Calculated properties

PBEsol+SOC gives Ba2MnCo3Sb4 (C222, #21) a net magnetic moment μ of 0.53 Bohr magnetons per atom.
SevenNet-l3i5 (machine-learned potential) gives Ti2PdIn (P4/mmm, #123) a B_0 of 127 GPa.
HSEsol predicts that CoRh3Sn8 (P422, #89) has a calculated band gap of 0.00 eV.
mTASK gives ordered TiPtGe0.5Si0.5 (P-4m2, #115) a reciprocal of the direction-averaged inverse hole effective mass of 0.612 m0.
HSE06+D3(BJ) gives SnSiS2Te2 (P21) a ΔE_f of -0.35 eV atom⁻¹.
CHGNet 0.3.0 (machine-learned potential) predicts that antiperovskite Ca3SnO (biaxially strained by +0.75% in the (111) plane) (remark: without LO-TO splitting) has a highest-frequency Γ mode without LO–TO splitting of 158 cm-1.
HSEsol gives ordered LiSnBr0.5Cl2.5 (P1, #1) (remark: doubtful) an electron effective mass m* of 0.93 m0.
PBEsol gives MgLaLuSiO6 (R3, #146) an orientationally averaged electronic relative permittivity ε_r,∞ of 4.411, a direction-averaged n(0) of 2.100 and a birefringence Δn (n_e − n_o) of -0.032.